1. amorphous oxide of Ga and Zn in the atomic ratio 1:5, Zn atom (with a share of the trapped electrons; neighbours O at 1.96 and 1.98 Å; nearest metal Zn at 2.35 Å; 3.87 Å from the defect) at interstitial H (charge -1; as a hydroxyl; nearest metals Zn at 2.4 Å, Zn at 2.5 Å, Zn at 2.6 Å, Zn at 2.6 Å and Zn at 2.8 Å): HSE06 ΔSCF on r²SCAN geometries (remark: not checked against measurements; a learned potential made the glass; it may ionize in a larger cell; metals trap two of the electrons, and in HSE06 such forms are almost never as stable as charge +1; includes a lasting rearrangement of the glass; without the cell's charged background, about 0.2 eV higher per unit of positive charge) core-level Zn 2p binding-energy shift (relative to its element's mean in the defect-free film) 0.03 eV
2. β-Si3N4(0001) with 6.0 OH and 6.0 NH per nm², surface O atom (bonded to Si, and to Zr of the adsorbate; accepting 2 H bonds from N; level with the adsorbate-free surface's top heavy atom) beside reacted Zr(NMe2)4 (turned into C8H25N4Zr (with H from the slab, on O)), coverage 0.67 per nm²: r²SCAN ΔSCF on r²SCAN+rVV10 geometries (remark: its lab check passed, but had no case like this; the surface is metastable, as it has a lower form; other products may be lower) core-level O 1s binding energy (from the vacuum level of the adsorbate-free surface, calibrated to one measured line) 535.88 eV
3. NbAl3 (I4/mmm), dissolved Ti, rich limits set by the pure elements or spontaneous vacancies, ignoring other compounds: PBEsol on r²SCAN geometries (remark: the same calculation in r2SCAN missed its lab check; this route is in doubt) equilibrium activation energy of diffusion by Al vacancies, from its most stable site (Nb-rich) 2.78 eV, equilibrium activation energy of diffusion by Al vacancies, from its most stable site (Al-rich) 5.43 eV
4. bare C54-TiSi2(001), C atom (bonded to 3 H and C, and to Ti of the surface) of intact adsorbed SiH3(NiPr2), coverage 0.64 per nm²: r²SCAN+rVV10 (remark: the thin slab distorts; the surface is metastable, as it has a lower form; a bond of the surface opens) shortest bond length C-H 1.09 Å, longest bond length C-H 1.11 Å, bond length C-C 1.54 Å, bond length C-Ti (to the surface) 2.67 Å, height above the adsorbate-free surface's top heavy atom 2.6 Å